First-principles data

Within r²SCAN+rVV10, the reaction O-H* + RuCpEt(CO)2 → O-RuEt(CO)2* + CpH (RuCpEt(CO)2 = dicarbonyl(cyclopentadienyl)(ethyl)ruthenium) at a full inhibitor layer of bis(dimethylamino)dimethylsilane (bound by SiMe2(NMe2)2 + H* → SiC4H12N* + C2H7N; 2.1 per nm²), less one molecule per cell, on amorphous SiO2 with 4.1 OH/nm² (simulation cell cross-section 1.45 nm²) (remark: one patch of a glass that a learned potential made; the reference layer relaxed to a lower form; the slab has a lower form) is found to have a Bader charge of the reacting O atom at the transition state of -1.45 e, a Bader charge of the reacting H atom at the transition state of 0.38 e, a Bader charge of the reacting Ru atom at the transition state of 0.95 e and a Bader charge of the reacting C atom at the transition state of -0.16 e. Within r²SCAN+rVV10, the reaction O-[C6H12BO2]* + HfCl4 → O-HfCl3* + [C6H12BO2]Cl at a full inhibitor layer of pinacolborane (bound by HBpin + H* → BC6H12O2* + H2; 3.3 per nm²), less one molecule per cell, on amorphous HfO2 with 6.7 OH/nm² (simulation cell cross-section 1.19 nm²) (remark: one patch of a glass that a learned potential made) is found to have a Bader charge of the reacting O atom at the transition state of -1.28 e, a Bader charge of the reacting B atom at the transition state of 2.32 e, a Bader charge of the reacting Hf atom at the transition state of 2.56 e and a Bader charge of the reacting Cl atom at the transition state of -0.71 e.